Q: What does r²SCAN+rVV10 give for Y-substituted perovskite BaTiO₃ (1 Y_Ti + 1 H_i per 8 f.u.) (most stable of the configurations tested, unstressed, P1 space group) (remark: not checked against measurements)?
A: The average bond length at the Ba sites is 2.869 Å, the shortest Ba bond length is 2.725 Å, the effective number of neighbours coordinating barium is 11.6, the maximum Ba displacement from the ideal position is 0.24 Å, the average bond length at the Ti sites is 1.917 Å and the shortest Ti bond length is 1.811 Å.